| crystal | space group | functional | result |
|---|---|---|---|
| Y2RuSn2 | C2/m | r2SCAN | interband imaginary permittivity ε″ at 0.5 eV 34; interband imaginary permittivity ε″ at 0.75 eV 26; interband imaginary permittivity ε″ at 1 eV 29; interband imaginary permittivity ε″ at 1.25 eV 25; interband imaginary permittivity ε″ at 1.5 eV 22; interband imaginary permittivity ε″ at 2 eV 17 |
| Pt2AuTe3 | P-3m1 | r2SCAN | modulus of rigidity 20.5 GPa; Young's modulus 55.9 GPa; Poisson ratio 0.36; density ρ 11.3 g cm⁻³; bulk modulus under hydrostatic loading 66.1 GPa; A^U 1.3 |
| C4H5CdN2O4P | P21/c | r2SCAN+rVV10 | m*$_{e}$ (∥ layers) 4.2 m₀; density-of-states mass of conduction electrons 4.6 m₀; N$_{c}$ at 300 K 2.5e+20 cm⁻³; energy difference between the first and second conduction bands 0.04 eV; hole mass 2.7 m₀; in-plane hole effective mass m*$_{h}$,∥ 3.7 m₀ |
| Pd$_{5}$AlSb | P4/mmm, No. 123 | r2SCAN | average interband contribution to Im(ε) in the 800–2500 nm range 51 |
| PdPt | Pmmn, No. 59 | r2SCAN | interband imaginary permittivity ε″ at 0.5 eV 141; interband imaginary permittivity ε″ at 0.75 eV 66; interband imaginary permittivity ε″ at 1 eV 47; interband imaginary permittivity ε″ at 1.25 eV 36; interband imaginary permittivity ε″ at 1.5 eV 30; interband imaginary permittivity ε″ at 2 eV 20 |
| MnTi$_{4}$Se$_{8}$ | R$\bar{3}$m, No. 166 | r2SCAN | minimum titanium–selenium bond distance d$_{min}$ 2.56 Å; minimum manganese–selenium bond distance d$_{min}$ 2.66 Å |
| VFeCoRu | Pmmm | r2SCAN | V 3d partial density of states at the Fermi level per eV per V atom 1.08; Fe 3d partial density of states at the Fermi level per eV per Fe atom 0.47; Co 3d partial density of states at the Fermi level per eV per Co atom 0.23; Ru 4d partial density of states at the Fermi level per eV per Ru atom 0.43 |
| CaMn$_{2}$O$_{4}$ | P$\bar{1}$, No. 2 | r2SCAN+U | electron band mass 1.50 m₀ |